compound; space group; system; functional; remark; result
In2O5Ti; #62; -; HSE06; -; calculated energy band gap 2.9 eV
AcO3Ti; #140; -; r2SCAN; the magnetic order is undecided; "largest site-resolved magnetic moment 0.53 Bohr magnetons; saturation magnetization 0.00 T; absolute spin polarisation at the Fermi level 0.00 %; energetic preference for ferromagnetism over the lowest-lying alternative ordering -3 meV per magnetic atom"
Ga2O9Sn2Ti2; #55; (100) surface plane; r2SCAN; -; surface energy γ 0.4 J/m²
KCuSc2S4; R3m; (0001) surface; r²SCAN+rVV10; -; surface energy γ 0.5 J/m²